{"compound": "bare RuAl(110)", "system": "surface Ru atom (bonded to 6 Al and 4 Ru, and to O of the adsorbate; level with the adsorbate-free surface's top heavy atom) beside reacted NO (split into N (on Al and Ru) and O (on Al and Ru)), coverage 1.00 per nm²", "method": "r2SCAN+rVV10", "remark": "other products may be lower", "length of the shortest ruthenium–aluminum bond [angstrom]": 2.52, "maximum Ru–Al bond length [angstrom]": 2.61, "Ru-Ru bond length (min) [angstrom]": 2.95, "longest Ru-Ru bond distance [angstrom]": 3.02, "Ru–O bond length to the adsorbate [angstrom]": 2.26}